Relaxed structures from a DFT study of a Si dangling bond (backed by two Si and one Ge, a centre of the Pb family) near the interface of SiO2 on Si0.5Ge0.5(001) strained to Si

They can include metastable forms and reference structures, such as a clean host or a free molecule. Learned potentials proposed many of the starting structures, and made any amorphous part.

A reaction's end (Ge44H8NO69Si89, net moment 1 μB), relaxed in HSE06:
211
Lattice="10.8886 0 0 0 10.8886 0 0.5626 0.159 30.5215" pbc="T T T"
O 2.876 8.148 0.151
O 8.378 2.663 0.273
Si 4.41 4.149 0.639
Si 1.707 7.075 0.608
Si 3.944 9.308 0.646
Si 1.33 1.219 0.718
Si 7.288 1.534 0.779
Si 7.515 7.341 0.786
Si 9.152 9.097 0.764
Si 9.447 3.773 0.864
Si 2.817 5.393 1.885
Si 8.316 5.486 2.018
Ge 0.147 8.22 1.979
Ge 5.63 8.22 1.96
Si 2.81 10.856 2.02
Ge 5.72 2.788 2.059
Si 8.284 10.813 2.129
Ge 0.116 2.619 2.183
Ge 4.211 6.761 3.326
Ge 4.214 1.379 3.369
Si 1.544 4.076 3.401
Ge 9.716 6.786 3.443
Si 1.494 9.54 3.449
Si 7.02 4.152 3.485
Si 6.885 9.549 3.496
Ge 9.624 1.258 3.571
Si 2.891 2.761 4.797
Ge 5.56 5.427 4.845
Si 2.88 8.169 4.758
Si 8.309 8.19 4.802
Si 8.323 2.762 4.863
Ge 0.179 5.387 4.858
Ge 0.149 10.801 4.941
Ge 5.533 10.892 4.878
Ge 1.552 1.38 6.233
Si 4.192 4.079 6.244
Ge 1.572 6.809 6.225
Ge 6.98 6.82 6.232
Si 4.155 9.506 6.227
Ge 6.965 1.39 6.254
Si 9.666 4.063 6.264
Si 9.609 9.48 6.28
Si 2.87 5.414 7.645
Si 8.304 5.403 7.621
Ge 0.148 8.167 7.644
Ge 5.579 8.212 7.637
Si 2.843 10.848 7.63
Si 8.29 10.861 7.643
Ge 0.161 2.743 7.669
Ge 5.585 2.772 7.659
Ge 4.178 1.357 9.019
Ge 9.644 6.767 9.037
Si 1.514 9.527 9.044
Ge 9.628 1.349 9.066
Si 1.55 4.082 9.058
Si 6.989 4.094 9.058
Ge 4.199 6.807 9.062
Si 6.953 9.549 9.053
Si 2.889 2.754 10.445
Si 2.852 8.214 10.444
Si 8.298 8.178 10.393
Ge 5.556 10.887 10.439
Si 8.302 2.758 10.467
Ge 5.607 5.417 10.465
Ge 11.037 5.385 10.454
Ge 11.026 10.841 10.468
Ge 1.564 1.359 11.842
Ge 1.549 6.782 11.843
Si 9.596 9.487 11.81
Si 4.154 9.581 11.838
Ge 6.915 1.402 11.87
Si 4.217 4.082 11.86
Si 9.653 4.074 11.87
Ge 7.005 6.818 11.861
Ge 11.066 2.741 13.236
Si 2.914 5.417 13.243
Ge 10.965 8.133 13.196
Ge 5.572 8.259 13.179
Si 8.225 10.804 13.158
Si 8.334 5.416 13.268
Si 2.862 10.886 13.304
Ge 5.559 2.807 13.36
Ge 9.601 1.262 14.483
Si 1.454 9.471 14.548
Si 1.583 4.089 14.625
Ge 4.258 6.873 14.627
Si 6.918 9.537 14.646
Si 7.013 4.162 14.729
Ge 9.63 6.795 14.734
Ge 4.146 1.411 14.805
Si 10.897 10.712 15.836
Si 8.367 2.674 15.937
Si 2.776 8.197 15.972
Ge 11.138 5.42 16.051
Ge 5.812 5.715 16.104
Si 8.249 8.233 16.058
Ge 5.649 10.924 16.131
Si 3.007 3.026 16.179
O 1.027 0.844 16.631
Si 10.058 3.663 17.194
Si 4.223 4.613 17.338
Si 4.109 9.538 17.31
Si 9.412 9.74 17.339
Si 7.34 1.175 17.403
Si 1.834 6.582 17.388
Si 0.747 2.046 17.681
O 2.295 2.593 17.676
Ge 6.987 7.132 17.763
O 3.07 5.644 17.92
O 8.415 10.929 17.915
H 2.924 0.747 17.964
N 3.143 10.746 18.429
O 5.015 3.956 18.607
H 9.655 4.024 18.565
O 6.8 1.997 18.71
O 1.117 7.218 18.708
O 9.994 8.941 18.66
H 2.251 10.374 18.753
Si 5.417 8.496 18.898
O 11.217 1.29 19.057
H 3.684 0.103 19.261
Si 6.319 3.394 19.365
O 7.553 4.45 19.43
Si 10.635 7.662 19.426
O 9.613 6.397 19.486
Si 8.033 5.997 19.661
O 5.922 9.841 19.732
O 4.794 7.516 20.061
Si 10.911 1.277 20.637
O 5.827 3.097 20.861
O 11.055 8.159 20.908
O 9.329 1.21 21.011
O 4.644 0.772 21.23
O 0.66 2.621 21.221
O 7.761 6.295 21.247
Si 5.662 10.397 21.235
O 0.7 10.789 21.195
O 3.247 2.933 21.523
Si 4.715 2.329 21.727
Si 4.599 7.661 21.666
O 7.043 10.913 21.846
O 1.615 4.972 21.92
Si 10.933 9.454 21.859
O 3.072 7.268 22.003
Si 8.601 0.267 22.121
Si 1.789 3.356 22.099
O 4.952 9.199 22.064
O 9.355 9.728 22.102
O 5.563 6.686 22.499
Si 7.05 6.091 22.694
Si 2.346 6.088 22.836
O 6.983 4.533 23.143
O 5.23 2.486 23.25
O 0.783 9.19 23.258
O 8.752 0.945 23.564
O 1.542 2.84 23.601
O 3.48 5.26 23.633
O 1.347 6.728 23.917
O 7.767 6.931 23.874
Si 6.206 3.471 24.099
H 1.963 3.268 24.352
Si 0.68 8.101 24.446
O 10.042 7.786 24.775
O 7.212 2.54 24.942
Si 8.108 1.198 25.018
O 5.323 4.312 25.157
Si 3.927 5.108 25.168
Si 8.619 7.219 25.221
O 7.212 10.794 25.441
O 1.405 8.669 25.747
O 2.738 4.218 25.823
O 4.085 6.558 25.837
O 9.341 1.452 26.023
O 8.785 5.822 26.032
O 7.96 8.356 26.173
O 5.45 8.826 26.223
Si 6.894 9.549 26.44
H 2.864 10.621 26.409
O 0.789 2.671 26.681
Si 4.563 7.656 26.929
Si 2.166 9.447 26.944
Si 2.059 3.558 27.136
Si 10.181 2.23 27.157
O 9.394 3.613 27.494
Si 9.014 5.194 27.509
O 3.256 8.386 27.545
O 3.172 2.627 27.833
O 5.343 4.159 27.925
O 6.923 10.172 27.936
O 5.43 6.838 28.031
O 1.091 9.937 28.048
O 1.649 4.756 28.119
O 10.229 6.031 28.205
O 5.414 1.46 28.276
O 7.639 5.376 28.328
O 10.362 1.167 28.368
Si 4.612 2.836 28.532
Si 6.057 5.456 28.608
Si 6.18 0.233 29.02
Si 0.611 5.526 29.085
Si 11.034 10.752 29.079
O 9.93 9.741 29.706
O 1.439 6.71 29.802
O 5.117 10.217 29.841
H 7.782 7.265 29.878
O 7.27 0.912 29.988
O 4.44 3.158 30.107
O 10.915 4.475 30.144
O 5.788 5.385 30.207
H 2.499 2.271 30.257
O 0.982 0.332 30.369

A reaction's end (Ge44H8NO69Si89, net moment 1 μB), relaxed in HSE06:
211
Lattice="10.8886 0 0 0 10.8886 0 0.5626 0.159 30.5215" pbc="T T T"
O 2.886 8.136 0.159
O 8.39 2.659 0.272
Si 4.406 4.141 0.636
Si 1.713 7.066 0.606
Si 1.336 1.197 0.709
Si 3.944 9.301 0.658
Si 7.295 1.534 0.772
Si 7.522 7.333 0.775
Si 9.154 9.091 0.755
Si 9.462 3.767 0.857
Si 2.823 5.386 1.885
Ge 5.729 2.788 2.047
Si 8.329 5.481 2.007
Ge 0.154 8.219 1.968
Ge 5.643 8.212 1.953
Si 2.815 10.848 2.024
Si 8.294 10.808 2.118
Ge 0.136 2.612 2.171
Ge 4.228 6.752 3.316
Ge 4.235 1.369 3.352
Si 1.56 4.063 3.396
Ge 9.734 6.777 3.427
Si 1.501 9.532 3.446
Si 7.034 4.147 3.471
Si 6.902 9.539 3.486
Ge 9.643 1.25 3.555
Si 2.898 8.162 4.744
Si 2.919 2.746 4.781
Si 8.343 2.755 4.842
Ge 0.197 5.382 4.841
Ge 5.58 5.422 4.834
Si 8.332 8.18 4.787
Ge 0.163 10.799 4.934
Ge 5.552 10.888 4.862
Ge 1.584 1.369 6.218
Ge 6.988 1.382 6.232
Si 4.221 4.062 6.228
Si 9.686 4.058 6.24
Ge 1.594 6.8 6.206
Ge 7.005 6.812 6.216
Si 4.179 9.501 6.208
Si 9.632 9.468 6.268
Ge 0.197 2.747 7.636
Ge 5.621 2.762 7.647
Si 2.896 5.401 7.619
Si 8.335 5.398 7.61
Ge 0.175 8.154 7.63
Ge 5.607 8.209 7.613
Si 2.868 10.834 7.622
Si 8.314 10.857 7.623
Ge 9.683 1.342 9.014
Ge 4.209 1.35 8.998
Si 1.563 4.093 9.041
Si 7.029 4.082 9.048
Ge 4.238 6.785 9.015
Ge 9.678 6.757 9.028
Si 1.544 9.499 9.039
Si 6.979 9.544 9.032
Si 2.903 2.748 10.405
Si 8.389 2.752 10.431
Ge 5.641 5.421 10.436
Si 2.885 8.149 10.421
Si 8.33 8.172 10.375
Ge 11.051 10.838 10.435
Ge 5.583 10.882 10.425
Ge 11.07 5.4 10.471
Ge 1.583 1.355 11.803
Ge 7.003 1.387 11.799
Si 4.229 4.09 11.804
Ge 7.039 6.814 11.842
Si 4.201 9.513 11.789
Si 9.636 9.484 11.788
Si 9.714 4.062 11.89
Ge 1.581 6.775 11.9
Si 8.253 10.783 13.148
Ge 5.638 2.823 13.208
Ge 5.612 8.233 13.181
Ge 11.016 8.195 13.228
Si 2.892 10.842 13.2
Ge 0.247 2.716 13.268
Si 2.954 5.368 13.296
Si 8.378 5.434 13.263
Ge 4.324 1.305 14.513
Ge 9.62 1.259 14.46
Ge 4.274 6.874 14.629
Si 1.494 9.56 14.603
Si 1.705 3.967 14.725
Si 6.978 4.178 14.653
Ge 9.699 6.809 14.719
Si 6.942 9.525 14.654
Si 8.299 2.675 15.822
Si 10.943 10.845 15.924
Ge 0.312 5.399 16.019
Si 2.822 8.225 15.966
Ge 5.787 5.684 16.115
Si 8.294 8.224 16.075
Ge 5.596 10.876 16.12
O 0.916 1.118 16.726
H 3.458 1.746 16.669
Si 2.822 3.074 16.688
Si 9.853 3.79 17.094
Si 7.267 1.224 17.328
Si 1.821 6.661 17.386
Si 3.998 9.601 17.426
Si 9.403 9.802 17.36
Si 4.211 4.705 17.5
O 8.353 0.095 17.841
Si 0.445 2.223 17.843
Ge 6.98 7.136 17.775
H 2.189 0.167 17.954
O 1.834 3.042 18.041
O 3.112 5.835 17.971
H 9.278 4.359 18.308
N 2.908 10.502 18.391
O 6.756 2.124 18.596
O 1.031 7.28 18.655
O 9.909 9.01 18.707
O 5.053 4.185 18.79
Si 5.399 8.531 18.912
O 10.855 1.337 19.1
H 3.215 10.919 19.257
Si 6.329 3.44 19.433
Si 10.598 7.735 19.442
O 9.588 6.462 19.541
O 7.576 4.465 19.602
Si 8.021 6.035 19.726
O 5.953 9.83 19.79
O 4.812 7.504 20.058
Si 10.763 1.317 20.703
O 5.838 2.982 20.882
O 11.055 8.212 20.915
O 9.203 1.256 21.146
O 0.599 2.65 21.207
O 0.6 10.858 21.246
O 4.579 0.734 21.309
O 7.737 6.387 21.299
Si 5.606 10.374 21.281
O 3.22 2.941 21.505
Si 4.67 2.297 21.746
Si 4.559 7.637 21.654
O 1.57 4.966 21.915
Si 10.889 9.492 21.877
O 3.028 7.241 21.964
O 6.963 10.885 21.967
Si 1.756 3.35 22.076
O 4.893 9.165 22.087
O 9.298 9.712 22.118
Si 8.523 0.238 22.211
O 5.501 6.656 22.512
Si 7.001 6.108 22.719
Si 2.3 6.085 22.82
O 6.961 4.537 23.136
O 5.166 2.514 23.273
O 0.743 9.223 23.276
O 1.518 2.82 23.578
O 3.427 5.263 23.636
O 8.731 0.869 23.668
O 1.303 6.742 23.897
O 7.681 6.936 23.931
Si 6.171 3.485 24.096
H 1.97 3.23 24.32
Si 0.636 8.107 24.436
O 9.993 7.792 24.753
O 7.175 2.551 24.944
Si 8.051 1.2 25.079
O 5.307 4.349 25.155
Si 3.893 5.112 25.16
Si 8.583 7.231 25.237
O 7.13 10.819 25.512
O 2.726 4.191 25.817
O 1.351 8.644 25.762
O 4.027 6.556 25.851
O 9.267 1.464 26.105
O 8.781 5.839 26.054
O 7.942 8.371 26.201
O 5.42 8.812 26.245
H 2.832 10.602 26.368
Si 6.856 9.541 26.473
O 0.761 2.663 26.693
Si 4.519 7.648 26.937
Si 2.132 9.441 26.928
Si 2.037 3.551 27.128
Si 10.155 2.244 27.195
O 9.391 3.638 27.537
Si 9.001 5.215 27.529
O 3.219 8.39 27.554
O 3.147 2.627 27.847
O 5.33 4.148 27.931
O 5.385 6.827 28.041
O 1.077 9.961 28.041
O 6.897 10.138 27.981
O 1.628 4.766 28.095
O 10.208 6.052 28.242
O 5.397 1.454 28.281
O 7.616 5.393 28.334
O 10.358 1.192 28.416
Si 4.593 2.83 28.533
Si 6.034 5.455 28.607
Si 6.163 0.234 29.033
Si 0.608 5.529 29.08
Si 11.025 10.756 29.086
O 9.922 9.734 29.698
O 1.448 6.703 29.802
H 7.785 7.257 29.869
O 5.097 10.239 29.867
O 7.262 0.919 29.988
O 4.427 3.151 30.112
O 10.937 4.468 30.146
H 2.501 2.226 30.227
O 5.777 5.382 30.21
O 0.972 0.298 30.394
